Simulation summary

MoO2Br2* + SiCl3* → MoO2Br* + SiBrCl3* step on the (112) surface of tetragonal MoSi2 with Si termination by rev-vdW-DF2 (remark: further bonds break past the saddle) -> r(Mo···Br) of the scissile bond in the transition structure 3.60 angstrom, dTS(Br-Si), forming bond 2.72 angstrom, magnitude of the imaginary frequency at the transition state in the rigid-slab approximation 158 cm^-1, net Bader charge of the adsorbate at the transition state -2.49 e, zero-point energy correction to the forward activation energy -0.02 eV
the reaction MoO2Br2* → MoO2Br* + Br* on Mo(110) precovered with 3.6 C2H5 per nm², 1.12 nm² cell by rev-vdW-DF2 (remark: the barrier may be too high, as the path starts above the reactants' lowest state; the saddle has no imaginary mode on a rigid slab; the layer rearranges into a higher form than its reference, and a lower one may exist) -> r(Mo···Br) of the scissile bond in the transition structure 3.31 angstrom, net Bader charge of the adsorbate at the transition state -2.54 e, zero-point energy correction to the forward activation energy -0.01 eV